1. CuSeF (C2/m): HSE06 calculated minimum direct band gap 1.37 eV
2. zinc hypophosphite (Pmma): HSE06 calculated minimum direct band gap 5.95 eV, calculated band gap with SOC 5.76 eV
3. Cs₃At₂Br (P3̄m1): HSE06 calculated minimum direct band gap 4.24 eV, calculated band gap with SOC 3.38 eV, calculated direct gap E_g,dir with spin-orbit coupling included 3.38 eV
4. VAtO5 (Cc): HSE06 calculated minimum direct band gap 2.69 eV, calculated band gap with SOC 2.63 eV, calculated direct gap E_g,dir with spin-orbit coupling included 2.63 eV